crystal	case	method	remark	result
gas-phase reaction Cd(NEt2)2 → Cd(NHEt)(NEt2) + C2H4	-	r²SCAN-D4//PBE0-D3(BJ)	not checked against measurements	ΔrH(298 K) 89.7 kJ/mol
gas-phase reaction IrF4 → IrF3 + F	-	PBE0-D3(BJ)	not checked against measurements	heat of reaction, ΔH, at 298 K 382.1 kJ/mol; reaction entropy change, ΔS_r, at 298 K and 1 bar 150 J/(mol K)
the gas-phase ligand exchange ScBr3 + AlI3 → ScBr2I + AlBrI2	-	PBE0-D3(BJ)//ωB97X-D3(BJ)	not checked against measurements	reaction enthalpy ΔH_r (298 K) 3.5 kJ/mol
gas-phase reaction WO2Cl → WOCl + O	-	optB88-vdW//PBE0-D3(BJ)	not checked against measurements	heat of reaction, ΔH, at 298 K 734.1 kJ/mol
homogeneous gas-phase silylation step CuCl + Si2Cl6 → Cu(SiCl3) + SiCl4	-	CCSD(T)//ωB97X-D3(BJ)	not checked against measurements	reaction enthalpy ΔH_r (298 K) -38.0 kJ/mol
the gas-phase reaction IrH(PF3)4 → IrH(PF3)3 + PF3	-	r²SCAN-D4//PBE0-D3(BJ)	not checked against measurements	heat of reaction, ΔH, at 298 K 177.3 kJ/mol
gas-phase reaction Si(CH3)3(NHSi(CH3)3) + Si(CH3)(OSiH3)3 → Si(CH3)4 + Si(CH3)3(NHSi(OSiH3)3)	second reactant: a molecular model of a methyl; surface modeled: a low-k organosilicate	r²SCAN-D4//ωB97X-D3(BJ)	not checked against measurements	reaction enthalpy ΔH_r (298 K) -11.7 kJ/mol
the gas-phase protolysis B(CH3)3 + HCl → BCl(CH3)2 + CH4	-	r²SCAN-D4//ωB97X-D3(BJ)	-	reaction enthalpy ΔH_r (298 K) -101.5 kJ/mol
gas-phase reaction ZnMe2 + NH3 → ZnMe(NH2) + CH4	-	ωB97M(2)//PBE0-D3(BJ)	not checked against measurements	ΔrH(298 K) -37.8 kJ/mol
gas-phase reaction HfCpCl3 + SiH3OH → Hf(OSiH3)CpCl2 + HCl	second reactant: a molecular model of a lone silanol, in its smallest model; surface modeled: silica	PW6B95-D3(BJ)//ωB97X-D3(BJ)	not checked against measurements	reaction enthalpy ΔH_r (298 K) -0.2 kJ/mol
gas-phase reaction Ti(CH3CH(CH3)O)4 → Ti(CH3CH(CH2)O)(CH3CH(CH3)O)2 + CH3CH(CH3)OH	-	r²SCAN+rVV10//PBE0-D3(BJ)	not checked against measurements	heat of reaction, ΔH, at 298 K 225.6 kJ/mol
the gas-phase reaction SiMe3(NMe2) + HF → SiMe3F + HNMe2	-	ωB97M(2)//PBE0-D3(BJ)	not checked against measurements	ΔrH(298 K) -94.0 kJ/mol
the gas-phase reaction Ru3(CO)12 → Ru3(CO)11 + CO	-	ωB97M-V//PBE0-D3(BJ)	this method missed its lab check	heat of reaction, ΔH, at 298 K 186.4 kJ/mol
gas-phase reaction Al(N(CH3)2)2(iPr-amd) → Al(N(CH3)2)2 + iPr-amd	iPr-amd: N,N'-diisopropylacetamidinate	rev-vdW-DF2//PBE0-D3(BJ)	not checked against measurements	heat of reaction, ΔH, at 298 K 463.6 kJ/mol
gas-phase reaction Al(CH3)3 → Al(CH2)(CH3) + CH4	-	ωB97M-V//PBE0-D3(BJ)	not checked against measurements	heat of reaction, ΔH, at 298 K 261.3 kJ/mol
the gas-phase reaction WCl5 + SiH(NH2)3 → WHCl4 + SiCl(NH2)3	second reactant: a molecular model of a hydride on nitride; surface modeled: silicon nitride	ωB97M-V//ωB97X-D3(BJ)	not checked against measurements; strong spin-orbit coupling is left out	reaction enthalpy ΔH_r (298 K) -38.6 kJ/mol; ΔG of reaction at 100 °C and 1 bar -46.3 kJ/mol; ΔG of reaction at 200 °C and 1 bar -48.4 kJ/mol; ΔG of reaction at 300 °C and 1 bar -50.5 kJ/mol; ΔG of reaction at 400 °C and 1 bar -52.6 kJ/mol